## In2O3 (amorphous), In atom (neighbours O at 2.06, 2.14, 2.16 and 2.18 Å; H at 1.88 Å; nearest metal In at 3.21 Å; 1.88 Å from the defect) at an O vacancy holding one H (charge +1; as H on metal; the missing O was bonded to 4 In; nearest metals In at 1.9 Å, In at 2.2 Å, In at 2.2 Å, In at 2.7 Å and In at 3.4 Å)
LAK on r²SCAN geometries results
remark: such values missed their lab check, which had only other elements; a learned potential made the glass
¹¹⁵In NQCC (C_Q): 175 MHz
asymmetry η_Q of the quadrupole coupling tensor: 0.12

## amorphous In-Ga-Zn oxide (In:Ga:Zn = 3:2:1), In atom (bonded to 5 O at 2.05 to 2.33 Å), defect-free, quenched sample 5
HSE06 on r²SCAN geometries results
remark: such values missed their lab check, which had only other elements; a learned potential made the glass
¹¹⁵In NQCC (C_Q): -335 MHz

## amorphous indium gallium zinc oxide with an atomic ratio of In:Ga:Zn = 3:1:1, In atom (bonded to 5 O at 2.09 to 2.23 Å), defect-free, quenched sample 5
HSE06 on r²SCAN geometries results
remark: such values missed their lab check, which had only other elements; a learned potential made the glass
¹¹⁵In NQCC (C_Q): -227 MHz

## amorphous In-Zn-O with In:Zn = 2:1, In atom (bonded to 5 O at 2.07 to 2.23 Å) (the lower in coupling of 2 such), defect-free, quenched sample 5
r²SCAN results
remark: such values missed their lab check, which had only other elements; a learned potential made the glass
¹¹⁵In NQCC (C_Q): -249 MHz
asymmetry η_Q of the quadrupole coupling tensor: 0.62

## amorphous indium gallium zinc oxide with an atomic ratio of In:Ga:Zn = 2:1:3, In atom (bonded to 5 O; 2.96 Å from the defect) at an O vacancy (charge 0; the missing O was bonded to 1 In, 1 Ga and 1 Zn; nearest metals Ga at 1.7 Å, Zn at 1.7 Å, In at 2.2 Å, In at 3.0 Å and Zn at 3.3 Å)
LAK on r²SCAN geometries results
remark: such values missed their lab check, which had only other elements; a learned potential made the glass
¹¹⁵In NQCC (C_Q): 209 MHz

## amorphous indium gallium zinc oxide with an atomic ratio of In:Ga:Zn = 1:1:4, In atom (neighbours O at 2.02, 2.05, 2.09 and 2.12 Å; nearest metal Zn at 3.06 Å; 2.63 Å from the defect) at an O vacancy (charge +2; the missing O was bonded to 1 In, 1 Ga and 2 Zn; nearest metals Zn at 2.6 Å, In at 2.6 Å, Ga at 2.7 Å, Zn at 2.8 Å and Ga at 3.2 Å)
LAK on r²SCAN geometries results
remark: such values missed their lab check, which had only other elements; a learned potential made the glass
¹¹⁵In NQCC (C_Q): 268 MHz
asymmetry η_Q of the quadrupole coupling tensor: 0.37

## amorphous indium gallium zinc oxide with an atomic ratio of In:Ga:Zn = 4:1:1, In atom (bonded to 6 O; 3.82 Å from the defect) at an O vacancy (charge +2; the missing O was bonded to 2 In, 1 Ga and 1 Zn; nearest metals Zn at 2.2 Å, Ga at 2.3 Å, In at 2.5 Å, In at 2.5 Å and Ga at 3.2 Å)
r²SCAN results
remark: such values missed their lab check, which had only other elements; a learned potential made the glass; includes a lasting rearrangement of the glass
¹¹⁵In NQCC (C_Q): 151 MHz
asymmetry η_Q of the quadrupole coupling tensor: 0.66

## amorphous In-Ga-O with In:Ga = 2:1, In atom (bonded to 5 O at 2.07 to 2.13 Å), defect-free, quenched sample 8
r²SCAN results
remark: such values missed their lab check, which had only other elements; a learned potential made the glass; the sign means little, as η is near 1
¹¹⁵In NQCC (C_Q): 149 MHz
asymmetry η_Q of the quadrupole coupling tensor: 0.91

## amorphous In-Ga oxide (In:Ga = 3:1), In atom (bonded to 5 O; to 6 O without the defect; 2.33 Å from the defect) at interstitial H (charge -1; as a hydroxyl; nearest metals In at 2.3 Å, In at 2.4 Å, In at 2.7 Å, In at 2.9 Å and In at 2.9 Å)
r²SCAN results
remark: such values missed their lab check, which had only other elements; a learned potential made the glass; metals trap two of the electrons, and in HSE06 such forms are almost never as stable as charge +1
¹¹⁵In NQCC (C_Q): 171 MHz
asymmetry η_Q of the quadrupole coupling tensor: 0.85

## amorphous indium gallium zinc oxide with an atomic ratio of In:Ga:Zn = 4:2:3, In atom (bonded to 6 O; 3.43 Å from the defect) at an O vacancy holding one H (charge -1; as H on metal; the missing O was bonded to 2 In and 1 Ga; nearest metals In at 1.8 Å, In at 1.8 Å, Ga at 2.1 Å, In at 3.1 Å and Ga at 3.2 Å)
HSE06 on r²SCAN geometries results
remark: such values missed their lab check, which had only other elements; a learned potential made the glass; it may ionize in a larger cell; metals trap two of the electrons, and in HSE06 such forms are almost never as stable as charge +1
¹¹⁵In NQCC (C_Q): 146 MHz

## amorphous indium gallium zinc oxide with an atomic ratio of In:Ga:Zn = 2:3:1, In atom (bonded to 4 O; 3.90 Å from the defect) at interstitial H (charge +1; as a hydroxyl; nearest metals Ga at 2.4 Å, Ga at 2.5 Å, Ga at 2.9 Å, Ga at 2.9 Å and In at 3.4 Å)
r²SCAN results
remark: such values missed their lab check, which had only other elements; a learned potential made the glass
¹¹⁵In NQCC (C_Q): -353 MHz
asymmetry η_Q of the quadrupole coupling tensor: 0.41

## amorphous indium gallium zinc oxide with an atomic ratio of In:Ga:Zn = 10:1:1, In atom (neighbours O at 2.05, 2.07, 2.08 and 2.13 Å; nearest metal In at 3.19 Å; 2.28 Å from the defect) at an O vacancy (charge +2; the missing O was bonded to 4 In; nearest metals In at 2.3 Å, In at 2.5 Å, In at 2.5 Å, In at 3.1 Å and In at 3.6 Å)
r²SCAN results
remark: such values missed their lab check, which had only other elements; a learned potential made the glass; the sign means little, as η is near 1
¹¹⁵In NQCC (C_Q): 298 MHz
asymmetry η_Q of the quadrupole coupling tensor: 0.96

## amorphous In-Zn-O with In:Zn = 1:1, In atom (bonded to 6 O; 3.43 Å from the defect) at interstitial H (charge +1; as a hydroxyl; nearest metals In at 2.6 Å, Zn at 2.6 Å, In at 2.6 Å, In at 2.7 Å and In at 3.2 Å)
r²SCAN results
remark: such values missed their lab check, which had only other elements; a learned potential made the glass
¹¹⁵In NQCC (C_Q): 139 MHz
asymmetry η_Q of the quadrupole coupling tensor: 0.61

## amorphous In-Zn-O with In:Zn = 5:1, In atom (neighbours O at 2.12, 2.17, 2.18, 2.26 and 2.31 Å; H at 1.94 Å; nearest metal Zn at 3.22 Å; 1.94 Å from the defect) at interstitial H (charge -1; as H on metal; nearest metals In at 1.9 Å, In at 2.0 Å, In at 2.9 Å, In at 3.1 Å and In at 3.3 Å)
HSE06 on r²SCAN geometries results
remark: such values missed their lab check, which had only other elements; a learned potential made the glass; usually not the lowest form at this charge; includes a lasting rearrangement of the glass
¹¹⁵In NQCC (C_Q): 188 MHz
asymmetry η_Q of the quadrupole coupling tensor: 0.59

## amorphous In-Zn oxide (In:Zn = 1:2), In atom (bonded to 5 O; 2.32 Å from the defect) at an O vacancy (charge +2; the missing O was bonded to 2 In and 1 Zn; nearest metals In at 2.1 Å, Zn at 2.2 Å, In at 2.3 Å, Zn at 2.6 Å and Zn at 3.2 Å)
LAK on r²SCAN geometries results
remark: such values missed their lab check, which had only other elements; a learned potential made the glass
¹¹⁵In NQCC (C_Q): -304 MHz

## amorphous indium gallium zinc oxide with an atomic ratio of In:Ga:Zn = 2:1:2, In atom (bonded to 4 O and 1 H; to 5 O without the defect; 2.17 Å from the defect) at an O vacancy holding two H (charge +2; as one H on metal and a hydroxyl; the missing O was bonded to 1 In, 1 Ga and 1 Zn; nearest metals Ga at 1.7 Å, In at 2.3 Å, Zn at 2.4 Å, In at 3.3 Å and Zn at 3.4 Å)
HSE06 on r²SCAN geometries results
remark: such values missed their lab check, which had only other elements; a learned potential made the glass
¹¹⁵In NQCC (C_Q): -280 MHz

## amorphous InGaZnO4 of low density (5.24 g/cm³), In atom (neighbours O at 2.09, 2.10, 2.11, 2.24 and 2.42 Å; nearest metal Ga at 3.05 Å; 3.4 Å from the defect) at interstitial H (charge +1; as a hydroxyl; nearest metals Zn at 2.4 Å, Zn at 2.4 Å, Zn at 2.7 Å, In at 2.8 Å and Ga at 2.9 Å)
r²SCAN results
remark: such values missed their lab check, which had only other elements; a learned potential made the glass; includes a lasting rearrangement of the glass
¹¹⁵In NQCC (C_Q): 358 MHz
asymmetry η_Q of the quadrupole coupling tensor: 0.34

## amorphous indium gallium zinc oxide with an atomic ratio of In:Ga:Zn = 5:1:3, In atom (bonded to 6 O; 3.36 Å from the defect) at an O vacancy (charge +2; the missing O was bonded to 1 In, 1 Ga and 1 Zn; nearest metals Ga at 1.8 Å, Zn at 2.1 Å, In at 2.4 Å, Zn at 3.3 Å and In at 3.4 Å)
r²SCAN results
remark: such values missed their lab check, which had only other elements; a learned potential made the glass
¹¹⁵In NQCC (C_Q): 209 MHz
asymmetry η_Q of the quadrupole coupling tensor: 0.56

## amorphous In-Ga-O with In:Ga = 1:5, In atom (bonded to 6 O; 2.94 Å from the defect) at interstitial H (charge +1; as a hydroxyl; nearest metals Ga at 2.3 Å, In at 2.6 Å, Ga at 2.7 Å, In at 2.9 Å and In at 2.9 Å)
LAK on r²SCAN geometries results
remark: such values missed their lab check, which had only other elements; a learned potential made the glass
¹¹⁵In NQCC (C_Q): 338 MHz